DFT results

At the r²SCAN+rVV10 level, NH₂TeF₅ [P2₁, no. 4] shows a per-atom electron population of the occupied N(2p) states of 4.3, a VBM-referenced center of mass of the occupied N 2p partial DOS of -3.11 eV, a per-atom electron population of the occupied H(1s) states of 0.4, a VBM-referenced center of mass of the occupied H 1s partial DOS of -5.69 eV, a per-atom electron population of the occupied Te(5s) states of 0.8 and a VBM-referenced center of mass of the occupied Te 5s partial DOS of -10.61 eV.
At the r²SCAN level, MnAmOTe2 [C2/m] shows a per-atom electron population of the occupied O(2p) states of 4.8, an occupied O 2p band center relative to the Fermi level of -4.51 eV, a per-atom electron population of the occupied Te(5s) states of 1.8, an occupied Te 5s band center relative to the Fermi level of -11.32 eV, a per-atom electron population of the occupied Te(5p) states of 4.4 and an occupied Te 5p band center relative to the Fermi level of -2.86 eV.
At the r²SCAN level, Zr₄Nb₂C₃As₃ [C2/c, no. 15] shows a per-atom electron population of the occupied As(4p) states of 3.7 and an occupied As 4p band center relative to the Fermi level of -3.06 eV.
At the r²SCAN level, LaSe₂F [P-1, no. 2] shows a per-atom electron population of the occupied F(2p) states of 5.4 and a VBM-referenced center of mass of the occupied F 2p partial DOS of -5.70 eV.
According to r²SCAN, LaMgCu₄Al₂ [R-3m, no. 166] has a per-atom electron population of the occupied La(5d) states of 2.3, an occupied La 5d band center relative to the Fermi level of -1.79 eV, a per-atom electron population of the occupied La(4f) states of 0.1, an occupied La 4f band center relative to the Fermi level of -1.63 eV, a per-atom electron population of the occupied Cu(3d) states of 9.7 and an occupied Cu 3d band center relative to the Fermi level of -3.39 eV.
At the r²SCAN level, Pd3Sn2Sb [Cmcm] shows a per-atom electron population of the occupied Sb(5s) states of 1.6, an occupied Sb 5s band center relative to the Fermi level of -9.69 eV, a per-atom electron population of the occupied Sb(5p) states of 3.3 and an occupied Sb 5p band center relative to the Fermi level of -3.53 eV.
According to r²SCAN, AgSnO(PO₄) [C2/c, no. 15] has a per-atom electron population of the occupied P(3p) states of 1.1, a VBM-referenced center of mass of the occupied P 3p partial DOS of -6.52 eV, a per-atom electron population of the occupied O(2p) states of 5.0 and a VBM-referenced center of mass of the occupied O 2p partial DOS of -4.07 eV.
According to r²SCAN+rVV10, BiSc3Te2 [I4/mmm] has a per-atom electron population of the occupied Bi(6s) states of 1.7, an occupied Bi 6s band center relative to the Fermi level of -11.65 eV, a per-atom electron population of the occupied Bi(6p) states of 4.0, an occupied Bi 6p band center relative to the Fermi level of -3.08 eV, a per-atom electron population of the occupied Sc(3d) states of 1.9 and an occupied Sc 3d band center relative to the Fermi level of -2.76 eV.
According to r²SCAN, TiMo₂ [Fmmm, no. 69] has a per-atom electron population of the occupied Ti(3d) states of 2.9, an occupied Ti 3d band center relative to the Fermi level of -1.33 eV, a per-atom electron population of the occupied Mo(4d) states of 5.2 and an occupied Mo 4d band center relative to the Fermi level of -2.37 eV.
According to r²SCAN, PaRu₂Au [P4/mmm, no. 123] has a per-atom electron population of the occupied Au(5d) states of 9.4 and an occupied Au 5d band center relative to the Fermi level of -5.39 eV.
At the r²SCAN level, AcScIrO₆ [P312, no. 149] shows a per-atom electron population of the occupied Ir(5d) states of 6.0, a VBM-referenced center of mass of the occupied Ir 5d partial DOS of -4.98 eV, a per-atom electron population of the occupied O(2p) states of 4.8 and a VBM-referenced center of mass of the occupied O 2p partial DOS of -2.70 eV.
According to r²SCAN, ErSF [P4/nmm] has a per-atom electron population of the occupied Er(5d) states of 1.5, a VBM-referenced center of mass of the occupied Er 5d partial DOS of -4.07 eV, a per-atom electron population of the occupied S(3p) states of 4.7, a VBM-referenced center of mass of the occupied S 3p partial DOS of -1.95 eV, a per-atom electron population of the occupied F(2p) states of 5.6 and a VBM-referenced center of mass of the occupied F 2p partial DOS of -6.10 eV.
At the r²SCAN level, tetragonal tungsten bronze Ba₃ZrNb₄O₁₅ shows a per-atom electron population of the occupied Ba(5p) states of 5.9, a VBM-referenced center of mass of the occupied Ba 5p partial DOS of -10.76 eV, a per-atom electron population of the occupied Zr(4d) states of 1.8, a VBM-referenced center of mass of the occupied Zr 4d partial DOS of -2.95 eV, a per-atom electron population of the occupied Nb(4d) states of 2.5 and a VBM-referenced center of mass of the occupied Nb 4d partial DOS of -3.82 eV.
According to r²SCAN, La₂Pt₄In₃Si [P-4m2, no. 115] has a per-atom electron population of the occupied La(5d) states of 2.0, an occupied La 5d band center relative to the Fermi level of -2.54 eV, a per-atom electron population of the occupied La(4f) states of 0.2, an occupied La 4f band center relative to the Fermi level of -1.84 eV, a per-atom electron population of the occupied Pt(5d) states of 9.0 and an occupied Pt 5d band center relative to the Fermi level of -3.36 eV.
At the r²SCAN level, EuTa₂O₆ [P4/mmm, no. 123] shows a per-atom electron population of the occupied O(2p) states of 4.9 and an occupied O 2p band center relative to the Fermi level of -5.56 eV.
At the r²SCAN level, RbYbP₄O₁₂ [P2₁/c, no. 14] shows a per-atom electron population of the occupied Rb(4p) states of 6.0, a VBM-referenced center of mass of the occupied Rb 4p partial DOS of -8.26 eV, a per-atom electron population of the occupied Yb(5d) states of 1.2, a VBM-referenced center of mass of the occupied Yb 5d partial DOS of -3.73 eV, a per-atom electron population of the occupied Yb(4f) states of 13 and a VBM-referenced center of mass of the occupied Yb 4f partial DOS of -1.16 eV.